DFT results

With r2SCAN, we obtain for niobium diffusion along the CSL heterointerface of Mo(110) and Ti-terminated TiN(111) (lattices matched 14:13 by surface cells, in-plane rotation 0.8°, TiN lattice strained to fit by 0.2% and -2.7%) (remark: this method missed its lab check; an idealized interface) an activation energy for migration of the Nb–vacancy pair on Mo sites along [-111] of 1.44 eV and an activation energy for migration of the Nb–vacancy pair on Mo sites along [1-12] of 1.44 eV.